DFT results

When neutral Y$_{Sc}$ (site 1 of 2) in N$_5$Sc$_4$Y (space group Immm) (30-atom supercell, referenced to the pure elements) is calculated with DFT (PBE), the E$_{form}$ is 0.64 eV.
When neutral Al$_{In}$ (site 2 of 4) in AlAs$_4$In$_4$P (space group Cm) (30-atom supercell, referenced to the pure elements) is calculated with DFT (PBEsol), the E$_{form}$ is -0.46 eV.
We ran DFT (r2SCAN) on a neutral S vacancy (site 3 of 3) in WVS3Se (space group P3m1) (24-atom cell, from the pure elements) (remark: doubtful: it includes the strain energy of another functional's geometry) and found that its E$_{form}$ is 1.89 eV.
We ran DFT (PBE) on a neutral Hf-on-Zr antisite in Hf3ZrN4 (space group Cm) (40-atom cell, from the pure elements) and found that its E$_{form}$ is 0.11 eV.
When a neutral Zr interstitial in HfZrTi2O8 (space group Pmm2) (24-atom cell, from the pure elements) is calculated with DFT (r2SCAN), the E$_{form}$ is 1.78 eV.
When neutral V$_{In}$ in Ag$_3$Au$_3$In$_2$ (space group P2) (32-atom supercell, referenced to the pure elements) is calculated with PET-MAD-S 1.6 (machine-learned potential), the E$_{form}$ is 0.33 eV.
When neutral Li$_{Y}$ in monoclinic LiO$_2$Y (32-atom supercell, referenced to the pure elements) is calculated with DFT (PBE), the E$_{form}$ is 8.41 eV.
When a neutral As-on-Ga antisite (next to 2 As and 2 P) in Ga2Al3P3As2 (space group Cm) (30-atom cell, from the pure elements) is calculated with DFT (PBEsol), the E$_{form}$ is 2.15 eV.
We ran DFT-LDA on neutral V$_{C}$ (site 3 of 6) in C$_6$Si$_5$Sn (space group P3m1) (48-atom supercell, referenced to the pure elements) (remark: doubtful: it includes the strain energy of another functional's geometry) and found that its E$_{form}$ is -0.04 eV.
When neutral V$_{Te}$ (site 1 of 3) in Ga$_8$S$_2$Se$_3$Te$_3$ (space group P3m1) (48-atom supercell, referenced to the pure elements) is calculated with PBE+D3(BJ), the E$_{form}$ is 1.53 eV.
When neutral H$_{i}$ in t-Te (27-atom supercell, referenced to the pure elements) is calculated with DFT (PBEsol) (remark: doubtful), the E$_{form}$ is 1.00 eV.
We ran DFT (PBEsol) on a neutral La vacancy in LaCrAsS (space group P4/nmm) (32-atom cell, from the pure elements) and found that its E$_{form}$ is 6.44 eV.
We ran DFT (r2SCAN) on a neutral Al vacancy (site 3 of 3) in ScGa4Al3N8 (space group Pm) (32-atom cell, from the pure elements) and found that its E$_{form}$ is 8.80 eV.
We ran r²SCAN+rVV10 on neutral V$_{Ge}$ in zinc-blende GeSi (space group F$\bar{4}$3m) (in the germanium-rich limit, using a cell of 32 atoms) and found that its E$_{form}$ is 4.15 eV.
We ran rSCAN on neutral V$_{Al}$ in AlInNb$_6$ (space group Pm$\bar{3}$) (32-atom supercell, referenced to the pure elements) (remark: doubtful: it includes the strain energy of another functional's geometry) and found that its E$_{form}$ is 4.16 eV.
When neutral V$_{Ru}$ (site 1 of 3) in Ir$_5$Ru$_3$ (space group Amm2) (in the iridium-rich limit, using a cell of 32 atoms) is calculated with DFT (PBEsol), the E$_{form}$ is 1.71 eV.
When neutral V$_{Hf}$ in HfTe$_2$ (space group P$\bar{3}$m1) (in the hafnium-rich limit, using a cell of 27 atoms) is calculated with PBE+D3(BJ), the E$_{form}$ is 4.17 eV.
We ran PBE+D3(BJ) on a neutral S vacancy (next to 1 Mo and 2 Ti) in TiMo2ReS8 (space group Pmm2) (24-atom cell, from the pure elements) and found that its E$_{form}$ is 2.57 eV.
We ran MACE-MPA-0+D3(BJ) (machine-learned potential) on a neutral O vacancy (site 4 of 4) in HfZr3O8 (space group P-4m2) (48-atom cell, from the pure elements) and found that its E$_{form}$ is 4.76 eV.
We ran DFT-LDA on neutral V$_{Ge}$ (next to 2 Ge and 2 Si) in Ge$_5$Si (space group Cm) (in the silicon-rich limit, using a cell of 30 atoms) (remark: doubtful: it includes the strain energy of another functional's geometry) and found that its E$_{form}$ is 3.39 eV.
We ran SevenNet-0 (machine-learned potential) on a neutral O vacancy (site 5 of 8) in MgZnO2 (space group Cm) (32-atom cell, from the pure elements) and found that its E$_{form}$ is 5.51 eV.
When a neutral Sb vacancy in a sheet of BiSbTe3 (20-atom cell, from the pure elements) is calculated with DFT (r2SCAN) (remark: doubtful: it includes the strain energy of another functional's geometry), the E$_{form}$ is 1.81 eV.
We ran DFT (PBE) on neutral V$_{Ge}$ in GeO$_3$Zn ilmenite (40-atom supercell, referenced to the pure elements) and found that its E$_{form}$ is 9.79 eV.
We ran DFT (PBEsol) on neutral V$_{O}$ (site 2 of 4) in CdO$_6$Zn$_5$ (space group R3) (24-atom supercell, referenced to the pure elements) and found that its E$_{form}$ is 3.25 eV.